First-principles data

Q: What does LAK ΔSCF on r2SCAN geometries give for an O atom (neighbours Ga at 1.89 Å (which has 4 O), Ga at 2.00 Å (3 O), In at 2.16 Å (5 O); 2.86 Å from the defect) at an O vacancy (charge 0; the missing O was bonded to 1 Ga and 2 Zn; nearest metals Ga at 1.4 Å, Zn at 1.6 Å, Zn at 2.4 Å, Zn at 3.2 Å and In at 3.5 Å) in a-InGaZnO4 at a low density of 5.24 g/cm³ (remark: not checked against measurements; a learned potential made the glass)?
A: The core-level O 1s binding-energy shift (relative to its element's mean in the defect-free film) is 0.05 eV.

Task: estimate the PBEsol ΔSCF on r2SCAN geometries result for a carbon atom occupying a silicon lattice site complexed with a tin atom occupying a silicon lattice site in alpha-quartz SiO2 [P3_221] (charge 0, atom: O with 1 C at 1.39 Å and 1 Sn at 1.95 Å, 1.4 Å from the defect) (remark: such values missed their lab check).
Answer: core-level O 1s binding-energy shift (relative to the perfect crystal) 0.01 eV